DFT results

We ran HSE06 with spin–orbit coupling on valence-band holes in trigonal ScAlWO6 (space group P-31c) and found that its Seebeck coefficient S at T = 900 K and doping concentration 1e+18 cm⁻³ is 849 μV K⁻¹, its Seebeck coefficient S at T = 900 K and doping concentration 1e+19 cm⁻³ is 650 μV K⁻¹, its Seebeck coefficient S at T = 900 K and doping concentration 1e+20 cm⁻³ is 452 μV K⁻¹ and its Seebeck coefficient S at T = 900 K and doping concentration 1e+21 cm⁻³ is 256 μV K⁻¹.
We ran HSE06 with spin–orbit coupling on electron transport in tetragonal Ba2ZrS4 (space group I4/mmm) and found that its Seebeck coefficient S at T = 900 K and doping concentration 1e+18 cm⁻³ is -546 μV K⁻¹, its Seebeck coefficient S at T = 900 K and doping concentration 1e+19 cm⁻³ is -348 μV K⁻¹ and its Seebeck coefficient S at T = 900 K and doping concentration 1e+20 cm⁻³ is -152 μV K⁻¹.